{"compound": "W3SiN5", "space_group": "P-3, no. 147", "method": "r2SCAN", "volume [Å³/atom]": 10.5}
{"compound": "MnAl4", "space_group": "Im-3m", "method": "r2SCAN", "volume [Å³/atom]": 17.9}
{"compound": "La4NiSb5", "space_group": "P63/mmc, no. 194", "method": "r2SCAN+rVV10", "volume [Å³/atom]": 30.6}
{"compound": "FeRu2B", "space_group": "P63/mmc", "method": "r2SCAN", "volume [Å³/atom]": 11.7}
{"compound": "spinel Lu2MgSe4", "method": "r2SCAN", "volume [Å³/atom]": 26.8}
{"compound": "Y2BiO5", "space_group": "P21/c, no. 14", "method": "r2SCAN+rVV10", "volume [Å³/atom]": 14.3}
{"compound": "GaHfN2", "space_group": "P3m1, no. 156", "method": "r2SCAN", "volume [Å³/atom]": 12.0}
{"compound": "Cu3PtO4", "space_group": "Pmna, no. 53", "method": "r2SCAN+U+rVV10", "volume [Å³/atom]": 11.2}
{"compound": "WRe3C4", "space_group": "P-6m2, no. 187", "method": "r2SCAN", "volume [Å³/atom]": 10.1}
{"compound": "Fe5O8", "space_group": "Pmna, no. 53", "method": "r2SCAN+U", "volume [Å³/atom]": 11.1}
{"compound": "PrEuTiO4", "space_group": "Pc, no. 7", "method": "r2SCAN+U", "volume [Å³/atom]": 13.9}
{"compound": "NaSr6Ni3O12", "space_group": "R32, no. 155", "method": "r2SCAN", "volume [Å³/atom]": 12.9}
{"compound": "Dy2MgS4", "space_group": "C2/m", "method": "r2SCAN", "volume [Å³/atom]": 21.7}
{"compound": "ScHf3N5", "space_group": "Pbam, no. 55", "method": "r2SCAN", "volume [Å³/atom]": 12.0}
{"compound": "ZrNiCu2", "space_group": "Cmcm, no. 63", "method": "r2SCAN", "volume [Å³/atom]": 14.0}
{"compound": "LiCoMn3O8", "space_group": "P213, no. 198", "method": "r2SCAN+U", "volume [Å³/atom]": 10.0}
{"compound": "TiReO4", "space_group": "C2/m, no. 12", "method": "r2SCAN", "volume [Å³/atom]": 10.6}
{"compound": "In2Ga3N5", "space_group": "Cmc21, no. 36", "method": "r2SCAN", "volume [Å³/atom]": 12.9}
{"compound": "Cu5Si2", "space_group": "P63cm", "method": "r2SCAN", "volume [Å³/atom]": 12.1}
{"compound": "Ti2RuO5", "space_group": "Pmn21, no. 31", "method": "r2SCAN+U", "volume [Å³/atom]": 10.7}
{"compound": "SrTiO", "space_group": "Amm2, no. 38", "method": "r2SCAN", "volume [Å³/atom]": 18.5}
{"compound": "Co5Ni2", "space_group": "C2/m", "method": "r2SCAN", "volume [Å³/atom]": 10.7}
{"compound": "TiGeMoS4", "space_group": "P1, no. 1", "method": "r2SCAN+rVV10", "volume [Å³/atom]": 19.1}
{"compound": "MgMoF8", "space_group": "P2/c", "method": "r2SCAN+rVV10", "volume [Å³/atom]": 12.8}